Simulation summary

Formula	Space group	System	Theory	DMFT magnetic-ion character of the band-edge states (lesser of the two edge values, 0 if there is no gap or a broad band defines it) [%]
Fe₅SiB₂	#140	double counting: fixed, bands: r2scan, kelvin: 600	r2SCAN+DMFT at 600 K with a fixed double counting	0.00